DFT results

- Al₂Ga₂SiO₈ (C2/m): HSEsol (remark: doubtful: it includes the strain energy of another functional's geometry) mixing enthalpy with respect to C2/m Al₄SiO₈ and C2/m Ga₄SiO₈ -13.88 meV per atom